Simulation summary

DFT-r2SCAN predicts that MnLi₂TeO₆ (No. 163) has a net magnetic moment μ of 0.00 μB/atom.